mTASK predicts that a neutral zinc interstitial in NiScZn3 [Pm-3m] (cell size N_atoms = 30) has an electronic density of states near the Fermi level (within about 0.4 eV) of 0.370 states/eV per atom.
r2SCAN predicts that Mo5Ta4 [Fmmm] has an electronic density of states near the Fermi level (within about 0.4 eV) of 0.605 states/eV per atom.
r2SCAN+rVV10 gives La2Co2Si [R-3m] an electronic density of states near the Fermi level (within about 0.4 eV) of 0.969 states/eV per atom.
r2SCAN gives an antimony substitutional on niobium in CN4NbTa4 [P3m1] (site fraction 1/4) an electronic density of states near the Fermi level (within about 0.4 eV) of 0.301 states/eV per atom.
rev-vdW-DF2 predicts that Ni3Ta [Pm-3n] has an electronic density of states near the Fermi level (within about 0.4 eV) of 0.852 states/eV per atom.
vdW-DF2 predicts that Rh3Zn [R-3m] has an electronic density of states near the Fermi level (within about 0.4 eV) of 1.147 states/eV per atom.
MS-PBEl gives MoNiTi2 [Fm-3m] an electronic density of states near the Fermi level (within about 0.4 eV) of 0.616 states/eV per atom.
SCAN gives a silicon substitutional on niobium (next to 5 Au and 9 Nb) in Au2Nb3 [I4/mmm] (doped with 16.7% silicon) an electronic density of states near the Fermi level (within about 0.4 eV) of 0.678 states/eV per atom.
MS0 predicts that BaIn6Mg2Sr [C222] has an electronic density of states near the Fermi level (within about 0.4 eV) of 0.296 states/eV per atom and a formation energy referenced to the I-4m2 phases of SrMgIn3 and BaMgIn3 of 2.428 meV per atom.
SCAN gives a neutral Ni vacancy in ScNi4Ga [F-43m] (24-atom cell) an electronic density of states near the Fermi level (within about 0.4 eV) of 0.768 states/eV per atom.
r2SCAN gives a neutral missing rhodium atom in B2BaRh2 [I4/mmm] (cell size N_atoms = 25) an electronic density of states near the Fermi level (within about 0.4 eV) of 0.346 states/eV per atom.
WC predicts that Ga4Mo2Zr [I4/mmm] has an electronic density of states near the Fermi level (within about 0.4 eV) of 0.532 states/eV per atom.
PBEsol predicts that Ni substituting for Ru (next to 1 Ag, 7 Al, 2 Co and 4 Ru) in Ru3CoAgAl5 [Cm] (1 in 9) has an electronic density of states near the Fermi level (within about 0.4 eV) of 0.561 states/eV per atom, a spin polarization near the Fermi level of -26.87 %, a net spin magnetisation per cell of 6.471 μ_B and a maximum spin magnetic moment on a single atom of 1.724 μ_B.
HSE06 predicts that a neutral missing gold atom in AuNi5Sn2 [Ama2] (cell size N_atoms = 48) has an electronic density of states near the Fermi level (within about 0.4 eV) of 0.396 states/eV per atom.
vdW-DF-C09 predicts that MnP-type vanadium monosulfide has an electronic density of states near the Fermi level (within about 0.4 eV) of 0.877 states/eV per atom.
HSE06 predicts that a neutral missing indium atom (site 3 of 4) in Al3Ba2In5 [P-4m2] (cell size N_atoms = 30) has an electronic density of states near the Fermi level (within about 0.4 eV) of 0.269 states/eV per atom.
HSE06 gives C15NNb4Ti16 [Cm] an electronic density of states near the Fermi level (within about 0.4 eV) of 0.288 states/eV per atom.
PBEsol predicts that InN3Zr4 [P63/mmc] has an electronic density of states near the Fermi level (within about 0.4 eV) of 0.281 states/eV per atom.
MS1 gives neutral lithium in an interstitial position in C5NbSi4 [P3m1] (cell size N_atoms = 70) an electronic density of states near the Fermi level (within about 0.4 eV) of 0.181 states/eV per atom.
PBEsol gives SmPdP [P63/mmc] an electronic density of states near the Fermi level (within about 0.4 eV) of 2.488 states/eV per atom, a spin polarization near the Fermi level of 89.19 % and a maximum spin magnetic moment on a single atom of 5.462 μ_B.
AM05 gives an iron substitutional on ruthenium (site 3 of 3) in Al6NiRu5 [P4/mmm] (site fraction 1/20) an electronic density of states near the Fermi level (within about 0.4 eV) of 0.648 states/eV per atom, a spin polarization near the Fermi level of -7.68 % and a maximum spin magnetic moment on a single atom of 1.964 μ_B.
PBEsol gives C5Hf3Ti2 [C2/m] an electronic density of states near the Fermi level (within about 0.4 eV) of 0.157 states/eV per atom.
HSE06 predicts that Cu2GaIn3 [P-4m2] has an electronic density of states near the Fermi level (within about 0.4 eV) of 0.279 states/eV per atom.
HSE06 predicts that Ba2Ge3PdZn4 [C222] has an electronic density of states near the Fermi level (within about 0.4 eV) of 0.209 states/eV per atom.